Computed values

Crystal & Symmetry & Functional & Result & lab value \\
\hline
C24H16Au2N8Pt & P-1, no. 2 & r2SCAN+rVV10 & first-neighbor distance r(C–H) 1.08 Å; first-neighbor distance r(C–N) 1.16 Å; first-neighbor distance r(Au–C) 1.98 Å; first-neighbor distance r(Pt–N) 2.02 Å & - \\
InPt9Ni2 & P4/mmm, no. 123 & DFT-r2SCAN & atomic volume 15 Å3/atom & - \\
Bi4RbS6 & Cmcm, no. 63 & r2SCAN+rVV10 & first-neighbor distance r(Bi–S) 2.59 Å; first-neighbor distance r(Rb–S) 3.21 Å & - \\
InTl4Br7 & C2/m, no. 12 & r2SCAN+rVV10 & electron effective mass m* 0.92 m_e & - \\
V4O5F7 & P1, no. 1 & r2SCAN+U shifted to the HSE06 gap & index of refraction at 589 nm for light polarized 42° from the c-axis 1.97; 589 nm refractive index along an indicatrix axis inclined at 38° to a 2.09; refractive index at 589 nm in a direction 39° from the b axis 2.43 & - \\
Mg2CuLaS4 & Cmcm, no. 63 & r2SCAN shifted to the HSE06 gap & index of refraction along a at a wavelength of 589 nm 2.73; refractive index at 589 nm for light polarized along b 2.71; refractive index along the c axis at 589 nm 2.56 & - \\
P4N4F8 & P2_1/c, no. 14 & r2SCAN+rVV10 & hole effective mass at 19° from the c* axis 1.8 m_e & - \\
AuPdK5O2 & P4/mmm, no. 123 & r2SCAN+rVV10 & effective mass of electrons in the (001) plane 0.48 m_e; electron m* (∥ c) 2.3 m_e & - \\
ZnRhNb & P6_3/mmc, no. 194 & DFT-r2SCAN & atomic volume 15 Å3/atom & - \\
SnAu5Mg6 & Immm, no. 71 & DFT-r2SCAN & density of states at the Fermi level 0.26 per eV per atom & - \\
AuPdMn2 & Pmmm, no. 47 & DFT-r2SCAN & magnitude of the spin contribution to the manganese magnetic moment in the presence of SOC 4.14 μB & - \\
Ga4NiMgO8 & R3m, no. 160 & r2SCAN+U & paramagnetic Curie temperature θp -32 K & - \\
RhCoFe6 & P4/mmm, no. 123 & DFT-r2SCAN & free-carrier plasma frequency 5.42 eV; square root of the mean-square Fermi velocity 6.45 ×10⁵ m/s; ρλ 12.6 ×10⁻¹⁶ Ω m²; plasma frequency along the direction where it is lowest 5.38 eV; ħω_p (max) 5.50 eV; ρλ product along the best axis 12.1 ×10⁻¹⁶ Ω m² & - \\
FeZnRb2Cs4O5 & Cm, no. 8 & r2SCAN+U & magnetic moment per atom 0.0 μB/atom & - \\
Cs2ThAs2O8 & I4_1/amd, no. 141 & DFT-r2SCAN & energy offset between the first and second valence bands 0.00 eV & - \\
MgS & P6_3/m, no. 176 & r2SCAN+rVV10 shifted to the HSE06 gap & long-wavelength refractive index 1.82; optical dielectric constant 3.33; refractive index n (λ = 589 nm) 1.87; birefringence in the long-wavelength limit 0.019; birefringence at 589 nm 0.021; Abbe number Vd 26 & MgS (Fm-3m): refractive index = 2.268 (at 589 nm, 298 K); MgS (rock-salt, Fm-3m): electronic permittivity = 5.11 \\
YKC8O8 & P4/mcc, no. 124 & DFT-r2SCAN & n-type DOS effective mass 1.3 m_e; effective density of states for electrons at T = 300 K 3.5e+19 cm⁻³; energy separation to the next conduction band 0.18 eV; hole effective mass 2.7 m_e; density-of-states mass md* for holes 8.2 m_e; effective density of states in the valence band at 300 K 5.9e+20 cm⁻³ & - \\
La8GeAs3Se4 & R-3m, no. 166 & r2SCAN+rVV10 & Re εr at 633 nm wavelength 5.5; ε″(633 nm) 3.9 & - \\
Pd4AgTe8 & F-43m, no. 216 & r2SCAN+rVV10 & Ag 4d orbital occupancy per atom 9.8; occupied Ag 4d band center relative to the Fermi level -4.98 eV; Pd 4d orbital occupancy per atom 9.1; occupied Pd 4d band center relative to the Fermi level -4.09 eV; Te 5s orbital occupancy per atom 1.8; occupied Te 5s band center relative to the Fermi level -11.74 eV & - \\
LaPTe & Pnma, no. 62 & DFT-HSE06 & calculated E_gap with SO coupling 0.00 eV & - \\
CaY5Ag6 & Cmmm & DFT-r2SCAN & Y 4d orbital occupancy per atom 2.2; occupied Y 4d band center relative to the Fermi level -1.84 eV; Ag 4d orbital occupancy per atom 9.8; occupied Ag 4d band center relative to the Fermi level -5.18 eV & - \\
NpS2 & Fm-3m, no. 225 & DFT-r2SCAN & magnetic moment per atom 1.0 μB/atom & - \\
Ca2Ru2Al & Immm & DFT-r2SCAN & B0 86 GPa & - \\
PtPrSb & P6_3mc, no. 186 & DFT-r2SCAN & imaginary part of the dielectric constant due to interband transitions at 3 eV 11; imaginary part of the dielectric constant due to interband transitions at 5 eV 9.2 & - \\
RhSe & Cmcm & DFT-HSE06 & calculated bandgap 0.0 eV & - \\
ZnNi8Si2 & Immm, no. 71 & DFT-r2SCAN & imaginary part of the dielectric constant due to interband transitions at 0.5 eV 92; imaginary part of the dielectric constant due to interband transitions at 0.75 eV 61; imaginary part of the dielectric constant due to interband transitions at 1 eV 55; imaginary part of the dielectric constant due to interband transitions at 1.25 eV 42; imaginary part of the dielectric constant due to interband transitions at 1.5 eV 33; imaginary part of the dielectric constant due to interband transitions at 2 eV 18 & - \\
PuNa2SbS4 & P2/m, no. 10 & DFT-r2SCAN & hole effective mass mh* at 5° from [100] 5.7 m_e; hole effective mass along b 15 m_e; hole effective mass at 5° from the c* axis 25 m_e & - \\
TiHfCSb & P6_3mc, no. 186 & DFT-r2SCAN & atomic volume 16 Å3/atom & - \\
Nb6O & C2/m, no. 12 & DFT-r2SCAN & elastic constant C46 14.1 GPa & - \\
C10H13BiCl2O2 & P-1 & r2SCAN shifted to the HSE06 gap with spin–orbit coupling & long-wavelength refractive index 1.83; optical dielectric constant 3.34; refractive index n (λ = 589 nm) 1.88; birefringence in the long-wavelength limit 0.109; birefringence at 589 nm 0.116; Abbe number Vd 21 & - \\
CoHoTlCl6 & P312, no. 149 & r2SCAN+U+rVV10 & total moment (4f moments not included) 0.00 μB per formula unit & - \\
Co2Mn3Ti(PO4)6 & P1 & r2SCAN+U & average volume of cobalt atoms by Bader partitioning 10.8 Å^3; average volume of manganese atoms by Bader partitioning 7.4 Å^3; average volume of titanium atoms by Bader partitioning 6.7 Å^3; average volume of phosphorus atoms by Bader partitioning 2.8 Å^3; average volume of oxygen atoms by Bader partitioning 14.9 Å^3 & - \\